We ran HSE06 on the neutral Zn<sub>Ni</sub> defect in NiZnGa in P4<sub>2</sub>/mmc, no. 131 (24-atom supercell, elemental reference states) (remark: doubtful: it includes the strain energy of another functional's geometry) and found that its formation energy E<sub>f</sub> is 1.50 eV.
When a Pd<sub>2</sub>NiF<sub>8</sub>(100) slab in C2/m, no. 12 (t<sub>film</sub> = 13.4 Å) is calculated with PBEsol (remark: not the ground state), the average DOS within approximately ±0.2 eV of the Fermi level is 0.416 states/eV per atom, the spin polarization P close to the Fermi level is -14.50 % and the maximum atom-resolved spin moment is 1.539 Bohr magnetons.